formula  symmetry  case  theory  remark  result
Co_2 on Mo(110)-(2×1)-O (0.5 ML, threefold hollow sites)  -  putative ground state, reactive adsorption included  r2SCAN+rVV10  this method missed its lab check; it reacts with the surface, and a lower structure may well be missing  energy per atom to break the cluster up completely into isolated adatoms on the surface 0.21 eV; E$_b$/n relative to isolated gas-phase atoms (positive = bound) 3.61 eV
zinc-blende GaP  F-43m  As migration by the interstitial mechanism, path: the lowest for long-range travel, charge +1  DFT (r2SCAN)  not checked against measurements  migration energy ΔE$_m$ 0.87 eV
Si substituting for Hf at the (110) twin boundary in monoclinic HfO2  -  charge 0, one solute atom per 1.15 nm²  DFT (r2SCAN)  not checked against measurements; the cut leaves faces that lie above the crystal's plain ones  free-surface minus interface segregation energy per solute atom (Rice-Wang, negative = embrittling), with the solute at its as-cleaved surface site -0.74 eV; areal change in separation energy caused by the solute, with no solute rearrangement to other sites on the fracture surface -0.10 J m⁻²; free-surface segregation energy ΔE$_{seg}$^FS in HfO$_2$, relative to the solute on a substitutional bulk site, with the solute where cleavage leaves it (negative = segregation favored) -1.95 eV
amorphous In-Ga-Zn-O (In:Ga:Zn = 3:1:1)  -  O atom (bonded to 1 In, 1 Ga and 1 Zn at 1.84 to 2.12 Å), quenched, defect-free, sample ID 8  HSE06 on r2SCAN geometries  such values missed their lab check; a learned potential made the glass  ¹⁷O quadrupole coupling C_Q (eQV_zz/h) -3.44 MHz